{"formula": "CaCoGa", "sg": "P4/nmm", "xc": "r2SCAN", "states at the Fermi level per eV per atom of its element (Ca 3d)": 0.38, "states at the Fermi level per eV per atom of its element (Co 3d)": 0.45, "states at the Fermi level per eV per atom of its element (Ga 4s)": 0.029, "states at the Fermi level per eV per atom of its element (Ga 4p)": 0.42}
{"formula": "NNi2Ti6", "sg": "C2/m, no. 12", "xc": "r2SCAN", "states at the Fermi level per eV per atom of its element (Ti 3d)": 0.91, "states at the Fermi level per eV per atom of its element (Ni 3d)": 0.39, "states at the Fermi level per eV per atom of its element (N 2p)": 0.044}
{"formula": "NbSe6Ti2", "sg": "C2/m, no. 12", "xc": "r²SCAN+rVV10", "states at the Fermi level per eV per atom of its element (Ti 3d)": 0.68, "states at the Fermi level per eV per atom of its element (Nb 4d)": 1.05, "states at the Fermi level per eV per atom of its element (Se 4p)": 0.16}
{"formula": "Ag4Br7Rb", "sg": "Immm, no. 71", "xc": "r²SCAN+rVV10", "states at the Fermi level per eV per atom of its element (Ag 4d)": 0.41, "states at the Fermi level per eV per atom of its element (Br 4p)": 0.48}
{"formula": "Hf2Ir2Y", "sg": "I4/mmm, no. 139", "xc": "r2SCAN", "states at the Fermi level per eV per atom of its element (Y 4d)": 1.04, "states at the Fermi level per eV per atom of its element (Hf 5d)": 0.80, "states at the Fermi level per eV per atom of its element (Ir 5d)": 0.21}
{"formula": "Al4Au4Ba3", "sg": "Cmcm, no. 63", "xc": "r2SCAN", "states at the Fermi level per eV per atom of its element (Ba 5d)": 0.58, "states at the Fermi level per eV per atom of its element (Au 5d)": 0.063, "states at the Fermi level per eV per atom of its element (Al 3p)": 0.49}
{"formula": "Ga2Ir3Nb", "sg": "P4/mmm, no. 123", "xc": "r2SCAN", "states at the Fermi level per eV per atom of its element (Nb 4d)": 0.68, "states at the Fermi level per eV per atom of its element (Ir 5d)": 0.24, "states at the Fermi level per eV per atom of its element (Ga 4s)": 0.011, "states at the Fermi level per eV per atom of its element (Ga 4p)": 0.073}
{"formula": "ZnSc4Se3", "sg": "Cmmm", "xc": "r2SCAN", "states at the Fermi level per eV per atom of its element (Zn 3d)": 0.011, "states at the Fermi level per eV per atom of its element (Sc 3d)": 0.52, "states at the Fermi level per eV per atom of its element (Se 4p)": 0.052}